Task: estimate the OFR2 result for As substituting for P in MgPt5P (P4/mmm) (1-in-4 replacement).
Answer: density of states within about 0.4 eV of the Fermi level 0.421 states/eV per atom

Task: estimate the r2SCAN+rVV10 result for Sc substituting for Zr in Zr2WTiTe8 (P-1) (1-in-6 replacement).
Answer: density of states within about 0.4 eV of the Fermi level 0.485 states/eV per atom

Task: estimate the r2SCAN result for Ir substituting for Ru in La5Ru2 (P-1) (1 in 8).
Answer: density of states within about 0.4 eV of the Fermi level 0.922 states/eV per atom

Task: estimate the SCAN+rVV10 result for S substituting for O (next to 2 Sn) in Ba3ScSn2O9 (P-3m1) (1-in-18 replacement).
Answer: density of states within about 0.4 eV of the Fermi level 0.556 states/eV per atom